Calculated properties

We ran SevenNet-l3i5 (machine-learned potential) on orthorhombic IrCaS₂O [No. 63] and found that its volume is 16.9 Å3/atom.

We ran r2SCAN on a neutral Zn-on-Cd antisite in trigonal ordered Cd₀.₂₅Zn₀.₇₅O [No. 156] (pure-element reservoirs, 32-atom supercell) and found that its formation enthalpy is -1.12 eV.

We ran PET-OMat-S+D3(BJ) (machine-learned potential) on In2AlGaTe4 [P3m1] and found that its B0 is 27 GPa.

Measurements on undoped Si3N4 (amorphous) find a band gap of 5.0 eV (298 K). When a neutral Li interstitial in β-Si₃N₄ [No. 176] (42-atom supercell) is calculated with PBE, the calculated largest gap near EF is 4.200 eV and the calculated energy of the lowest unoccupied state relative to the highest occupied state is 0.000 eV.

When a neutral Li-on-Al antisite in rhombohedral Li-Al compound LiAl [No. 166] (32-atom supercell at +2% (111) epitaxial strain) is calculated with PBE, the electronic DOS in a window of about ±0.4 eV centered on the Fermi energy is 0.174 states/eV per atom.

When trigonal cadmium zinc telluride CdZn₂Te₃ [No. 156] is calculated with HSE06, the calculated largest gap near EF is 1.684 eV and the calculated energy of the lowest unoccupied state relative to the highest occupied state is 1.684 eV.

We ran LDA on a (101̄0)-oriented film of Re-Co compound Re₃Co (approximately 9 Å thick, with Mo on the outermost Re sites) and found that its work function is 4.52 eV.

We ran MACE-MPA-0+D3(BJ) (machine-learned potential) on the (001) surface of beta-TaNO [P21/c] (10.3 Å film) and found that its specific surface energy is 1.89 J/m^2.

When Hf2Te3Se [P3m1] is calculated with MACE-MPA-0 (machine-learned potential) (remark: doubtful: it includes the strain energy of another functional's geometry), the formation energy is -0.95 eV atom⁻¹.

When Cu (Fm-3m) is measured, the work function is 4.48 eV. When the hcp Cu(0001) surface (4.2 Å thick film) is calculated with PBEsol, the work function is 4.91 eV.

When Pt2Mo-type Ni₂V [No. 71] is calculated with revPBE, the electronic DOS in a window of about ±0.2 eV centered on the Fermi energy is 0.854 states/eV per atom and the mean Fermi velocity ⟨vF⟩ is 3.485 10⁵ m/s.

We ran optB86b-vdW on Pt substituting for Na in NaHF2 [R-3m] (1 in 8) (remark: doubtful: it includes the strain energy of another functional's geometry) and found that its energy of substitution is 7.44 eV.

We ran PBE+D4 on tetragonal ordered CsI₀.₅Br₀.₅ [No. 123] and found that its Debye temperature from elastic constants is 99.75 K.

We ran PBE+D3(BJ) on an ultrathin sheet of monoclinic niobium molybdenum sulfide NbMoS₄ [No. 8] (3 ML) and found that its work function is 6.06 eV.

When the (10-10) surface of HfOs2 [P63/mmc] (13.5 Å film) is calculated with PBEsol (remark: doubtful: it includes the strain energy of another functional's geometry), the specific surface energy is 3.37 J/m^2.

When the (001) surface of pyrite-type NiS2 [Pa-3] (5.5 Å film) is calculated with PBE, the work function is 5.09 eV.